{"formula": "low-density amorphous InGaZnO4 (4.75 g/cm³)", "case": "Zn atom (bonded to 4 O; 3.63 Å from the defect) at interstitial H (charge -1; as a hydroxyl; nearest metals Zn at 2.5 Å, Zn at 2.5 Å, Zn at 3.2 Å, Ga at 3.6 Å and In at 3.6 Å)", "xc": "r2SCAN meta-GGA", "remark": "not checked against measurements; a learned potential made the glass; metals trap two of the electrons, and in HSE06 such forms are almost never as stable as charge +1; without the cell's charged background, about 0.2 eV higher per unit of positive charge; with the core hole its sign may differ", "Zn 1s binding energy shift in the initial-state approximation, relative to the Zn mean in the pristine film [eV]": -0.54, "defect-induced initial-state shift in the Zn 1s binding energy of the same atom [eV]": -0.02}